With HSE06 (partly with r2SCAN force constants) + T-matrix, we obtain for interstitial F in 3C-SiC (F-43m) (charge +1) (remark: not checked against measurements; the defect's scattering is probably a little low; a weak resonance can come from the cell's size; from a small supercell, whose images affect the defect strongly; rough, as an atom is too loosely held to be harmonic) a resonant phonon-scattering frequency of 2.3 THz.